Formula	Symmetry	System	Method	c-axis lattice thermal conductivity at 300 K (BTE, PBEsol) [W/m-K]
Hf3SnO8	P2	temperature: 300, grain: 20	DFT-PBEsol	10.07